DFT results

Formula	Space group	Case	Theory	Remark	Conduction band minimum below the vacuum level [eV]
manganese tungstate	P2/c, no. 13	(001) surface, 5.0 Å film	r2SCAN	-	3.71
SnGeS2Se2	Pm, no. 6	2D form, 2 layers	HSE06@PBE	doubtful	5.81
BiSbSeTe2	R3m, no. 160	2D form, 2 layers	HSE06@PBE	doubtful	4.42
ordered Sc0.5Al0.5N	R3m, no. 160	(11-20) surface, 6.6 Å film	HSE06	-	1.97
antimony trisulfide	Pnma, no. 62	2D form, 2 layers	HSE06@PBE	-	3.90
ordered GaAs0.6Sb0.4	Cm, no. 8	(010) surface, 8.4 Å film	PBE	-	3.91
niningerite (magnesium sulfide)	-	(001) surface, 7.8 Å film	SCAN	-	2.39
InGaAl2Sb4	R3m, no. 160	(11-20) surface, 11.0 Å film	PBEsol	-	4.22